r²SCAN+SOC predicts that CHf3N2Nb (0 1 0) (space group No. 44) (film 4.5 angstroms in thickness) (remark: doubtful: it includes the strain energy of another functional's geometry) has an E_surf of 1.64 J m⁻². r²SCAN gives the neutral O interstitial in GeNi5Pt3Si3 (space group No. 6) (periodic cell with 24 atoms) an electronic DOS in a window of about ±0.4 eV centered on the Fermi energy of 0.288 states/eV per atom. HSE predicts that lithium ozonide (1 0 0) (space group No. 44) (film 8.2 angstroms in thickness) has a workfunction of 5.64 eV. LDA predicts that a neutral Rh-on-Al antisite in NbRh2Al (space group P4/mmm) (32-atom cell, from the pure elements) (remark: doubtful: it includes the strain energy of another functional's geometry) has a ΔEf of 3.35 eV. SevenNet-0 (machine-learned potential) predicts that O substituting for P (next to 1 Nb and 5 Ta) in ordered Ta0.5Nb0.5P (space group No. 7) (site fraction 1/16) has a substitution energy of -0.49 eV. HSE12s predicts that O substituting for N in nickel carbodiimide (space group No. 63) (site fraction 1/16) (remark: doubtful) has a largest local spin magnetic moment μ_spin of 1.697 μB. GGA-PBEsol gives TaNb2CrN2 (space group P4/nmm) an electronic DOS in a window of about ±0.4 eV centered on the Fermi energy of 0.542 states/eV per atom, a shear modulus (VRH average) of 124.1 GPa, a polycrystalline Young's modulus (Hill) of 325.5 GPa, an elastic stiffness constant C11 of 451.8 GPa, an elastic stiffness constant C12 of 244.4 GPa and an elastic stiffness constant C13 of 188.6 GPa. HSE gives Sn substituting for In (site 6 of 7) in In7P4As2Sb (space group Imm2) (1 in 14) a substitution energy of 1.35 eV. PBEsol+DMFT predicts that Ti2Sn (space group I4/mmm) has a calculated bandgap energy of 0.00 eV. r²SCAN gives a neutral native Co interstitial in CoIn5Yb (space group No. 123) (periodic cell with 28 atoms) (remark: doubtful) a total magnetic moment per cell of 2.346 μB. HSE gives AgAl2Au2Ca (11-20) (space group No. 164) (film 6.6 angstroms in thickness) (remark: doubtful: it includes the strain energy of another functional's geometry) an E_surf of 1.06 J m⁻². HSE gives CsAc2F7 (space group Cmmm) a calculated min. direct gap of 7.635 eV. PET-OMAD-S (machine-learned potential) predicts that ordered In0.8Al0.2P (space group No. 119) has a V/N of 24.3 Å³ per atom. HSE gives Mo substituting for Hf (next to 6 N) in CHf2N3Nb2 (space group No. 123) (site fraction 1/8) (remark: doubtful) a substitution energy of 2.81 eV. HSE gives a neutral native Ga interstitial in Ba2Ga4In3Sn (space group No. 115) (periodic cell with 30 atoms) an electronic DOS in a window of about ±0.4 eV centered on the Fermi energy of 0.261 states/eV per atom. HSE predicts that ordered Ga0.5Al0.5As0.25Sb0.75 (0 1 0) (space group No. 8) (film 6.4 angstroms in thickness) has an electron affinity of 4.64 eV. HSE gives the (110) surface of Ta2MoPd (space group P4/mmm) (9.1 Å film) (remark: doubtful) an electronic DOS in a window of about ±0.2 eV centered on the Fermi energy of 0.485 states/eV per atom. GGA-PBEsol predicts that EuIn4 (space group No. 12) (remark: doubtful) has an electronic DOS in a window of about ±0.2 eV centered on the Fermi energy of 0.583 states/eV per atom. GGA-PBEsol predicts that ordered Ti3Mo0.5W0.5Fe2 (space group No. 139) has a V/N of 13.4 Å³ per atom. r²SCAN+rVV10 predicts that Mg4RhSc5 (space group No. 123) has a V/N of 21.9 Å³ per atom. r²SCAN gives a neutral Hg-site vacancy (site 3 of 4) in ordered Cd0.125Hg0.5Zn0.375S (space group No. 156) (periodic cell with 48 atoms) an average outward displacement of the defect's nearest neighbors of -0.205 Å and a displacement d_max of the most displaced host atom of 0.264 Å. HSE06+D3(BJ) gives W substituting for Mo (site 3 of 4) in Mo4Se10Ta (space group No. 1) (site fraction 1/8) a substitution energy of 0.37 eV. r²SCAN predicts that FeNi (1 0 1) (space group No. 141) (film 12.5 angstroms in thickness) has a net spin moment of 1.87 μB per atom. r²SCAN predicts that Ag2BiCa4S8Sb (space group No. 12) has a V/N of 22.7 Å³ per atom.